First-principles data

* MgCdZnS3 (space group R3m), -2% uniaxial strain along [11-20]: PBEsol calculated bandgap energy 1.65 eV
* KMg4Sb3 (space group R-3m, No. 166), biaxially strained by +1% in the (0001) plane: HSE06 calculated bandgap energy 1.17 eV
* ordered Mg2Ta0.5Nb0.5N3 (space group Cm, No. 8), biaxially strained by +0.8% in the (100) plane: PBEsol calculated bandgap energy 2.76 eV
* Sc3HgGa2 (space group P4/mmm, No. 123): HSEsol calculated bandgap energy 0.00 eV